{"formula": "amorphous InGaZnO4 of low density (5.53 g/cm³)", "case": "In atom (with a share of the trapped electrons; neighbours O at 2.09, 2.11, 2.23 and 2.39 Å; nearest metal In at 2.87 Å; 3.2 Å from the defect) at interstitial H (charge -1; as a hydroxyl; nearest metals Ga at 2.3 Å, Zn at 2.6 Å, In at 2.8 Å, In at 2.8 Å and Zn at 2.9 Å)", "xc": "HSE06 on r2SCAN geometries", "remark": "such values missed their lab check, which had only other elements; a learned potential made the glass; it may ionize in a larger cell; metals trap two of the electrons, and in HSE06 such forms are almost never as stable as charge +1; includes a lasting rearrangement of the glass", "quadrupole coupling C_Q of ¹¹⁵In [MHz]": 351, "field-gradient asymmetry η": 0.78}